DFT results

Task: estimate the LDA (VWN) result for Ti2AlAg (space group P4/mmm) (remark: doubtful: it includes the strain energy of another functional's geometry).
Answer: ΔE$_{mix}$ vs. P4/mmm TiAl and P4/mmm TiAg -15.41 meV/atom

Q: What does r2SCAN+rVV10 give for H$_{2}$Ba$_{2}$SOI$_{2}$ (space group Cm)?
A: The lowest zone-centre optic mode frequency (negative when imaginary) is 47.75 cm^-1.

Q: What does HSE03 give for Y$_{3}$GaSe$_{2}$ (space group Immm)?
A: The Θ$_{D}$ (elastic) is 326.2 K.

Task: estimate the HSE12s result for Nb$_{6}$PtAl (space group Pm-3).
Answer: DOS near E$_{F}$ (about ±0.2 eV) 1.188 states/eV per atom